Calculated properties

| formula | space group | method | conduction-band effective mass [mₑ] |
|---|---|---|---|
| Li2MgZrTe4 | P2/m | r2SCAN+rVV10 | 0.33 |
| ZnCoPu2O8 | Cmmm | r2SCAN+U | 3.50 |